Calculated properties

LiMn2Si2Te6 (R-3) | DFT (r2SCAN) | formation energy per atom: -0.44 eV per atom
Mg₇Ni₄V₃O₁₆ (P2/m) | hybrid DFT (HSE06) | formation energy per atom: -2.41 eV per atom
Hf₂₄In₇Ga₈B₂₄ (P321) | DFT (r2SCAN) | formation energy per atom: -0.75 eV per atom
OsIrAl₃ (Cmcm) | revTPSS | formation energy per atom: -0.65 eV per atom
Ba₃Ca₃CuSb₂ (P-62m) | DFT (r2SCAN) | formation energy per atom: -0.73 eV per atom
Mg₃Ta₄O₁₂F₂ (P2₁/c) | DFT (r2SCAN) | formation energy per atom: -3.21 eV per atom
RbAsSeS₅ (Pmn2₁) | r2SCAN+rVV10 | formation energy per atom: -0.34 eV per atom
Al₂Ge₅O₁₃ (P-1) | r2SCAN+rVV10 | formation energy per atom: -2.21 eV per atom
Al₃PS₃ (Pmn2₁) | r2SCAN+rVV10 | formation energy per atom: -1.08 eV per atom
Sc₂In₂S (R-3m) | DFT (r2SCAN) | formation energy per atom: -1.03 eV per atom
ZnCoO3 (C2/c) | hybrid DFT (HSE06) | formation energy per atom: -1.09 eV per atom
KSc₃S₅ (Pnma) | r2SCAN+rVV10 | formation energy per atom: -2.12 eV per atom
YZr₂N (P-3m1) | DFT (r2SCAN) | formation energy per atom: -0.93 eV per atom
GdHf₆TaO₁₆ (P1) | HSEsol | formation energy per atom: -3.63 eV per atom
Ni3Co2O6 (C2/m) | r2SCAN+U | formation energy per atom: -1.12 eV per atom
AgSn₄Se₅ (I4/m) | r2SCAN+rVV10 | formation energy per atom: -0.39 eV per atom
Ba₃LaY₈O₁₆ (Pmn2₁) | DFT (r2SCAN) | formation energy per atom: -3.58 eV per atom
Tl3Cu6Mg16Al7Se32 (P-42m) | DFT (r2SCAN) | formation energy per atom: -1.02 eV per atom
Hg₂SiS₄ (I-42m) | HSE06+D3 | formation energy per atom: -0.37 eV per atom
LiGdAg15In15Se16S16 (P2) | r2SCAN+rVV10 | formation energy per atom: -0.60 eV per atom
Ac₄Be₃O₉ (R3) | DFT (r2SCAN) | formation energy per atom: -3.33 eV per atom
PbFe₇Sc₁₅InS₃₂ (Cm) | DFT (r2SCAN) | formation energy per atom: -1.63 eV per atom
ScNi₃Cu₂ (P6₃mc) | DFT (r2SCAN) | formation energy per atom: -0.23 eV per atom
InVI₃ (Cmcm) | r2SCAN+rVV10 | formation energy per atom: -0.68 eV per atom
Pb₇PdCr₈O₃₂ (P1) | DFT (r2SCAN) | formation energy per atom: -1.69 eV per atom
W2TeSe3 (R3m) | DFT (r2SCAN) | formation energy per atom: -0.47 eV per atom
La₂₉As₂₄Te₄Se₃ (I4/mmm) | r2SCAN+rVV10 | formation energy per atom: -1.84 eV per atom
LaYTeO₆ (P2₁2₁2₁), spin-restricted | DFT (r2SCAN) | formation energy per atom: -2.77 eV per atom
ordered Sn₀.₅Si₀.₅O₂ (Cmcm) | DFT (PBEsol) | formation energy per atom: -2.18 eV per atom
HfNbSi₂N₅ (R3m) | DFT (r2SCAN) | formation energy per atom: -1.32 eV per atom
ZrTe₃O₈ (Ia-3) | hybrid DFT (HSE06) | formation energy per atom: -1.63 eV per atom
BiSc(BO3)2 (R-3) | DFT (r2SCAN) | formation energy per atom: -2.63 eV per atom